Calculated properties

* edgarbaileyite (Hg₆Si₂O₇): PBE+D3(BJ) formation energy per atom -1.29 eV/atom
* Fe₃Ni₅B₄ (Pm): DFT-LDA (remark: doubtful: it includes the strain energy of another functional's geometry) ΔH_mix relative to Ni₂B (I4/mcm) and Fe₂B (I4/mcm) 59.37 meV per atom
* ThRu2Ge2 (I4/mmm): DFT (PBEsol) average DOS within approximately ±0.2 eV of the Fermi level 0.492 states/eV per atom
* SrPbCl₄, (11-20)-oriented film, slab thickness ca. 8 Å, Miller indices {110} in the underlying cubic lattice, Ca substitution at the outermost Pb positions: DFT-LDA EA 2.41 eV
* cubic SrTiO₃ (Pm-3m): PBE+U calculated largest spacing between adjacent energy levels near the Fermi level 2.180 eV, calculated HOMO-LUMO gap 2.180 eV; vs measured: band gap = 3.1 eV (cubic perovskite)
* MgFeF₄ (Cmmm): PBE+U highest spin moment of any atom 3.622 μB
* AlGa₂As₃ (P3m1), (11-20) surface, 10.0 Å thick: r²SCAN+D3(BJ) (remark: doubtful: it includes the strain energy of another functional's geometry) surface formation energy 0.92 J m-2
* Ga₂AsSb (P3m1), P_As center (site 3 of 3), substitution level 1/9: PET-OMAD-S (machine-learned potential) substitutional energy -0.01 eV
* ReTe₂ (Pa-3): PET-OMAD-S (machine-learned potential) formation energy per atom 0.23 eV/atom
* SnGeRhVTe6, sheet: DFT (PBE) ⟨d_NN⟩ 2.679 Å, z_max − z_min of the atomic positions 3.422 Å, cell length a 6.971 Å, average distance from Ge to its 4 nearest neighbors 2.637 Å, average distance from Sn to its 4 nearest neighbors 2.774 Å
* Bi₂SbGaTe₆ (Cm), 2D sheet, layer count 1: PET-OMat-S (machine-learned potential) (remark: doubtful: it includes the strain energy of another functional's geometry) formation energy per atom -0.17 eV/atom
* Mg₅ZnGaAl₃O₁₂ (Cm): DFT (PBE) ΔH_mix relative to Zn₆GaAl₃O₁₂ (Cm) and Mg₆GaAl₃O₁₂ (Cm) -0.467 meV per atom
* dhcp Pd, (0001) surface, 6.8 Å thick: DFT (PBEsol) average DOS within approximately ±0.2 eV of the Fermi level 2.415 states/eV per atom
* InAl₅As₆ (P3m1): HSE06@PBE calculated largest spacing between adjacent energy levels near the Fermi level 1.612 eV, calculated HOMO-LUMO gap 1.612 eV
* Mg₂TiSiO₆ (Cm), v_Mg× center (6-fold site), 30-atom supercell: DFT (PBE) average outward displacement of the defect's nearest neighbors 0.065 Å, maximum atomic displacement in the host lattice 0.187 Å
* TiIrSi₂ (Pmc2₁): DFT (PBE) average DOS within approximately ±0.2 eV of the Fermi level 0.625 states/eV per atom
* Ti₂Pt₂GeSi (P-4m2), Pt_Ge× center, 48-atom simulation cell, -0.75% equibiaxial strain parallel to (001): DFT (PBEsol) net μ_spin per cell 1.992 μB, highest spin moment of any atom 0.168 μB
* SnBiSbTe₄ (R3m), v_Te× center (next to 3 Sb and 3 Sn), supercell size: 28 atoms, reference: pure elements: PET-OMat-S (machine-learned potential) (remark: doubtful: it includes the strain energy of another functional's geometry) ΔE_f 1.73 eV
* B20 CoSi (P2₁3), v_Co× center, 32-atom simulation cell, Co-rich chemical potentials: rSCAN (remark: doubtful: it includes the strain energy of another functional's geometry) ΔE_f 1.21 eV
* Ru₃IrO₈ (P2/m), N_O center (site 4 of 4), with 12.5% nitrogen: DFT (PBEsol) average DOS within approximately ±0.4 eV of the Fermi level 0.597 states/eV per atom
* SbVTe₃Se, 2D sheet: DFT (PBEsol) average DOS within approximately ±0.4 eV of the Fermi level 0.541 states/eV per atom, spin polarisation near the Fermi level 39.25 %, highest spin moment of any atom 1.124 μB, mixing enthalpy ΔH_mix with respect to SbVSe₄ and SbVTe₄ in the same 2D structure -2.474 meV per atom
* PdAu (R-3m), (11-20) surface, 8.4 Å thick: PET-OMAD-S (machine-learned potential) surface formation energy 1.61 J m-2
* rock-salt PbSe (Fm-3m), (001) surface, 9.2 Å film: DFT (PBE) ionization potential 4.55 eV
* PtSSe (C2/m), 2D sheet, layer count 3: rev-vdW-DF2 cleavage energy 0.41 J m-2